Computed values

Q: What does r²SCAN give for SrRhGa4 (space group Pmma)?
A: The Bader partial charge averaged over Sr sites is 1.33 e, the Bader partial charge averaged over Rh sites is -1.13 e and the Bader partial charge averaged over Ga sites is -0.05 e.

Task: estimate the r2SCAN+rVV10 result for Ba2Sn2S5 (space group C2/m).
Answer: Bader partial charge averaged over Ba sites 1.52 e, Bader partial charge averaged over Sn sites 1.27 e and Bader partial charge averaged over S sites -1.11 e

Q: What does r2SCAN+rVV10 give for Ag2 Cl9 K3 Sn1 (space group P-3m1)?
A: The Bader partial charge averaged over K sites is 0.90 e, the Bader partial charge averaged over Ag sites is 0.67 e, the Bader partial charge averaged over Sn sites is 2.03 e and the Bader partial charge averaged over Cl sites is -0.67 e.

Q: What does r²SCAN give for Li1 Ni1 Sc1 Si1 (space group F-43m)?
A: The Bader partial charge averaged over Li sites is 0.82 e, the Bader partial charge averaged over Sc sites is 1.42 e, the Bader partial charge averaged over Ni sites is -1.08 e and the Bader partial charge averaged over Si sites is -1.17 e.